Computed values

When a B interstitial (Bᵢ) in luzonite Ga₃AlAs₄ (alloy with an ordered atomic arrangement) is calculated with DD-RSH-CAM (remark: the guest may have taken a host atom's site), the distance from the B atom to its nearest neighbour, As (charge +3) is 2.12 Å.